Simulation summary

Within r2SCAN+SOC, rhombohedral ordered Ta0.5Nb0.5C (11-20) (space group #160) (9.3 Å thin film) is found to have an electronic density of states near the Fermi level (within about 0.2 eV) of 0.301 states/eV per atom.
Within r2SCAN meta-GGA, the (001) surface of ZrIn2 (space group I41/amd) (20.3 Å film) is found to have an electronic density of states near the Fermi level (within about 0.2 eV) of 0.363 states/eV per atom.
The (11-20) surface of CaScSe2 (space group R-3m) (3.9 Å film) was studied in HSE06 hybrid DFT, where its electronic density of states near the Fermi level (within about 0.2 eV) equals 0.646 states/eV per atom.
Within HSE06 hybrid DFT, MgLaPd (space group P-62m) is found to have an electronic density of states near the Fermi level (within about 0.2 eV) of 0.595 states/eV per atom.